DFT results

1. orthorhombic MnZnO2 (Pmc2_1), biaxial ε_∥ = -3%, (001) plane: optB88-vdW (remark: doubtful) density of electronic states g(E) within roughly 0.2 eV on either side of the Fermi level 0.054 states/eV per atom, spin polarization near E_F 72.94 %